Simulation summary

## W₃Se₄STe (P1)
HSE06+D3 results
energy of mixing from W3S5Te and W3Se5Te in the Cm structure: 1.837 meV/atom